formula & symmetry & system & method & remark & electron effective mass [m_e] & expt. \\
\hline
tetragonal potassium palladium chloride (K$_{2}$PdCl$_{4}$) & P4/mmm & +3.6% biaxial strain in the (100) plane & DFT (PBEsol) & - & 1.04 & - \\
rhombohedral Al$_{2}$SeS & R3m & at 4.5 GPa & PBE+D3(BJ) & - & 0.39 & - \\
monoclinic indium gallium nitride (InGa$_{2}$N$_{3}$) & Cm & - & PW91 & - & 0.07 & - \\
cubic LaAlO3 & Pm-3m & +1.5% uniaxial strain along [110] & PBE+D3 & - & 0.55 & - \\
cubic Cs$_{2}$ClBr & Fm$\bar{3}$m & - & RPBE & - & 0.46 & - \\
SiO2 & P6222 & +0.75% shear strain between [1-100] and [11-20] & PBE+D3(BJ) & - & 0.53 & SiO2 (amorphous): electron mass 0.5 m_e (film, tunnelling effective mass, thermally grown thin oxide, Fowler-Nordheim tunnelling) \\
monoclinic titanium bromide (TiBr$_{4}$) & C2/c & -2.4% biaxial strain in the (001) plane & DFT (PBE) & - & 3.75 & - \\
monoclinic gold bismuth chloride (AuBiCl$_{4}$) & C2/m & - & PBE+D4 & - & 0.71 & - \\
ReAg2Cl6 & R-3 & - & rSCAN & not the ground state; doubtful & 1.35 & - \\
Tl2CsScF6 & I4/m & - & r2SCAN meta-GGA & - & 0.54 & - \\
Cu2TaNbS6 & Pmc21 & -0.8% uniaxial strain along [010] & DFT (PBE) & - & 1.08 & - \\
trigonal lead tin carbide (PbSn$_{5}$C$_{6}$) & P3m1 & - & PBEsol+D3 & - & 0.07 & - \\
rhombohedral zinc gallium aluminum oxide (Zn$_{2}$GaAl$_{3}$O$_{8}$) & R$\bar{3}$m & - & WC & - & 0.31 & - \\
tetragonal lead strontium titanium oxide (PbSrTi$_{2}$O$_{6}$) & P4/mmm & - & DFT (PBEsol) & doubtful & 0.60 & - \\
monoclinic SnSi$_{7}$C$_{8}$ & Pm & - & DFT (PBE) & - & 0.36 & - \\
tetragonal Li$_{2}$CaGeO$_{4}$ & I$\bar{4}$2m & -1.5% biaxial strain in the (001) plane, other dimensions held & DFT (PBEsol) & - & 0.48 & - \\